Computed values

r2SCAN run on La2Ir4GaSi3 (P-4m2) finished: plasma frequency = 3.82 eV, rms Fermi velocity = 4.17 ×10⁵ m/s, resistivity times mean free path = 15.1 ×10⁻¹⁶ Ω m², lowest plasma frequency = 2.64 eV, highest plasma frequency = 4.29 eV, resistivity times mean free path along best axis = 12.3 ×10⁻¹⁶ Ω m²
r2SCAN run on Au3Ba4Ge (Pmm2) finished: plasma frequency = 2.65 eV, rms Fermi velocity = 3.88 ×10⁵ m/s, resistivity times mean free path = 28.8 ×10⁻¹⁶ Ω m², lowest plasma frequency = 1.46 eV, highest plasma frequency = 3.22 eV, resistivity times mean free path along best axis = 20.2 ×10⁻¹⁶ Ω m²
r2SCAN run on La3Sn12Y (P4/mmm) finished: plasma frequency = 6.42 eV, rms Fermi velocity = 8.50 ×10⁵ m/s, resistivity times mean free path = 11.2 ×10⁻¹⁶ Ω m²
r2SCAN run on Cr2Mn4N3Zn3 (C2/c) finished: plasma frequency = 1.43 eV, rms Fermi velocity = 1.75 ×10⁵ m/s, resistivity times mean free path = 48.0 ×10⁻¹⁶ Ω m², lowest plasma frequency = 1.09 eV, highest plasma frequency = 1.70 eV, resistivity times mean free path along best axis = 38.1 ×10⁻¹⁶ Ω m²
r2SCAN run on Hf2Ir3Si (R-3m) finished: plasma frequency = 4.54 eV, rms Fermi velocity = 5.35 ×10⁵ m/s, resistivity times mean free path = 13.3 ×10⁻¹⁶ Ω m², lowest plasma frequency = 3.86 eV, highest plasma frequency = 5.65 eV, resistivity times mean free path along best axis = 9.19 ×10⁻¹⁶ Ω m²
r2SCAN run on PdRhSnY (F-43m) finished: plasma frequency = 5.08 eV, rms Fermi velocity = 5.59 ×10⁵ m/s, resistivity times mean free path = 11.1 ×10⁻¹⁶ Ω m²
r2SCAN run on IrNiTa4 (I422) finished: plasma frequency = 3.19 eV, rms Fermi velocity = 2.65 ×10⁵ m/s, resistivity times mean free path = 14.2 ×10⁻¹⁶ Ω m², lowest plasma frequency = 3.07 eV, highest plasma frequency = 3.43 eV, resistivity times mean free path along best axis = 13.0 ×10⁻¹⁶ Ω m²
r2SCAN run on CmIr2 (Fd-3m) finished: plasma frequency = 2.76 eV, rms Fermi velocity = 3.50 ×10⁵ m/s, resistivity times mean free path = 24.4 ×10⁻¹⁶ Ω m², spin polarisation of current = -22 %
r2SCAN run on Cu5GeZn (C2/c) finished: plasma frequency = 6.33 eV, rms Fermi velocity = 8.62 ×10⁵ m/s, resistivity times mean free path = 11.0 ×10⁻¹⁶ Ω m², lowest plasma frequency = 5.94 eV, highest plasma frequency = 6.63 eV, resistivity times mean free path along best axis = 10.3 ×10⁻¹⁶ Ω m²
r²SCAN+rVV10 run on Se4Y6Zn (Cmcm) finished: plasma frequency = 2.25 eV, rms Fermi velocity = 2.63 ×10⁵ m/s, resistivity times mean free path = 29.0 ×10⁻¹⁶ Ω m², lowest plasma frequency = 2.03 eV, highest plasma frequency = 2.42 eV, resistivity times mean free path along best axis = 26.9 ×10⁻¹⁶ Ω m²
r2SCAN run on B3C4Tm4 (P-1) finished: plasma frequency = 3.36 eV, rms Fermi velocity = 5.99 ×10⁵ m/s, resistivity times mean free path = 27.5 ×10⁻¹⁶ Ω m², lowest plasma frequency = 1.91 eV, highest plasma frequency = 4.07 eV, resistivity times mean free path along best axis = 19.8 ×10⁻¹⁶ Ω m²
r2SCAN run on Ir3Sn7 (Im-3m) finished: plasma frequency = 1.13 eV, rms Fermi velocity = 3.56 ×10⁵ m/s, resistivity times mean free path = 147 ×10⁻¹⁶ Ω m²